Calculated properties

- VGa3 (space group I4/mmm): r2SCAN+D3(BJ)-ATM volume 14 Å3/atom
- Rb2MnSnS4 (space group I-42m): r2SCAN meta-GGA maximum zone-centre vibrational frequency of the computational cell 358.3 1/cm, maximum spin magnetic moment on a single atom 4.419 μB
- Cd3Hg2Zn3S8 (space group P3m1), at 1.5 GPa: HSE06 hybrid DFT volume change -2.247 %
- ScAuC2 (space group #38): DFT (PBEsol) formation energy from the elements 0.3 eV/atom
- MgGeO3 (space group #11), (001)-plane biaxial strain: +3.6%: r2SCAN+D3(BJ) lowest q = 0 optical phonon frequency ν_opt (minus sign if imaginary) 87.72 1/cm
- Sc2HfAu2 (space group #164): PET-MAD-S 1.6 (machine-learned potential) volume 22 Å3/atom
- Cd6S3Se2Te (space group P31m): Stillinger-Weber (force field) volume 27 Å3/atom
- TiNb2B6 (space group R-3m): PET-OMAD-S (machine-learned potential) Voigt–Reuss–Hill shear modulus 206.8 GPa, polycrystalline Young's modulus (Hill) 480.5 GPa, C11 552.9 GPa, C12 66.71 GPa, C13 139.2 GPa, C33 355.1 GPa
- CsVS2 (space group #15): DFT (PBEsol) lowest q = 0 optical phonon frequency ν_opt (minus sign if imaginary) 45.38 1/cm
- Rh5Cd (space group #123), +2.4% uniaxial strain parallel to [110]: HSEsol volume 14 Å3/atom
- Ga3N2As (space group P3m1): r2SCAN-L volume 15 Å3/atom
- CeHg (space group #221): HSE06 hybrid DFT density of states N(E) averaged over approximately EF ± 0.4 eV 0.736 states/eV per atom, spin polarization P close to the Fermi level 22.87 %, maximum spin magnetic moment on a single atom 1.179 μB